Simulation summary

Within PBEsol, trigonal potassium hexafluorogermanate (P-3m1) is found to have a lattice parameter a of 5.629 Å, a unit-cell parameter c of 4.645 Å, a ρ_calc of 3.450 g/cm3, an average nearest-neighbor distance of 2.046 Å and a mean separation ⟨d⟩ between potassium and its 12 closest neighbors of 2.872 Å. As measured, K2GeF6 (P-3m1) has a = 5.63, c = 4.66 Å (J1_13 type) and a density of 3.32 g/cm³. A Sb substitutional on Sn in monoclinic ordered Sn₀.₅Ge₀.₂₅Si₀.₂₅O₂ (C2/m) (1 out of 6) was studied in LDA, where its lattice parameter a equals 9.030 Å, its unit-cell edge length b equals 6.015 Å, its unit-cell parameter c equals 4.537 Å, its avg. dopant–NN distance (6 neighbors) equals 2.021 Å and its per-atom volume change ΔV/V0 equals 1.315 %. An Al substitutional on Au in cubic InCuAuCo (F-43m) (with 25% aluminum) was studied in LDA, where its lattice parameter a equals 6.055 Å, its avg. dopant–NN distance (8 neighbors) equals 2.516 Å and its per-atom volume change ΔV/V0 equals -1.250 %. Within PBEsol, S substituting for Sb in hexagonal LiZnSb (P63mc) (25% S) is found to have a lattice parameter a of 4.399 Å, a unit-cell parameter c of 6.741 Å, an avg. dopant–NN distance (10 neighbors) of 2.799 Å and a per-atom volume change ΔV/V0 of -5.036 %. TiSn2S6 (C2/m) was studied in PBE+D3(BJ), where its lattice parameter a equals 13.11 Å, its unit-cell edge length b equals 3.570 Å and its unit-cell parameter c equals 8.367 Å. Within PBE, rhombohedral Al₂AgNi (R3m) is found to have a lattice parameter a of 2.853 Å, a unit-cell parameter c of 25.66 Å, a ρ_calc of 6.073 g/cm3, an average nearest-neighbor distance of 2.598 Å and a minimum interatomic distance of 2.424 Å. Within PBEsol, monoclinic GeSi₂N₄ (Pm) is found to have a lattice parameter a of 7.758 Å, a unit-cell edge length b of 2.967 Å and a unit-cell parameter c of 7.766 Å. Within PBEsol, rhombohedral Zn₁₈Te₁₇Cl (R3m) is found to have a lattice parameter a of 12.87 Å and a unit-cell parameter c of 21.00 Å. A vanadium substitutional on Si in CsCl-type SiRu (Pm-3m) (1 out of 16) was studied in PBE, where its lattice parameter a equals 2.941 Å, its avg. dopant–NN distance (8 neighbors) equals 2.571 Å and its per-atom volume change ΔV/V0 equals 0.407 %. C substituting for N (site 1 of 5) in Sc5Al3N8 (P-6m2) (12.5% C) was studied in r2SCAN, where its lattice parameter a equals 3.612 Å, its unit-cell parameter c equals 17.57 Å, its avg. dopant–NN distance (5 neighbors) equals 2.147 Å and its per-atom volume change ΔV/V0 equals 1.714 %. Within r2SCAN, orthorhombic ordered GaP₀.₅As₀.₂₅Sb₀.₂₅ (Amm2) is found to have a lattice parameter a of 4.010 Å, a unit-cell edge length b of 8.032 Å and a unit-cell parameter c of 11.37 Å. Within LDA, N substituting for O (next to 3 Mg and 1 Ti) in Mg2TiO4 (P4122) (1 in 16) is found to have a lattice parameter a of 5.940 Å, a unit-cell parameter c of 8.322 Å, an avg. dopant–NN distance (4 neighbors) of 2.055 Å and a per-atom volume change ΔV/V0 of 0.907 %. rhombohedral aluminum antimonide (R-3m) was studied in PBE+D3(BJ), where its lattice parameter a equals 3.334 Å, its unit-cell parameter c equals 28.01 Å, its ρ_calc equals 5.497 g/cm3, its average nearest-neighbor distance equals 2.797 Å and its average interlayer spacing equals 9.336 Å. As measured, AlSb (cubic, F-43m) has a density of 4.26 g/cm³ (298 K). Ag2O (P42/nnm) (under -0.8% of biaxial strain in the (001) plane) was studied in PBEsol, where its lattice parameter a equals 4.666 Å and its unit-cell parameter c equals 4.779 Å. trigonal ordered MoS₀.₅SeTe₀.₅ (P3m1) was studied in PBE+D3(BJ), where its lattice parameter a equals 3.293 Å and its unit-cell parameter c equals 12.80 Å. A Sb substitutional on S (site 2 of 4) in monoclinic ordered Mg₀.₂Zn₀.₈S₀.₈Se₀.₂ (Cm) (1 out of 12) was studied in PBEsol, where its lattice parameter a equals 6.702 Å, its unit-cell edge length b equals 3.870 Å, its unit-cell parameter c equals 16.32 Å, its avg. dopant–NN distance (4 neighbors) equals 2.629 Å and its per-atom volume change ΔV/V0 equals 2.553 %.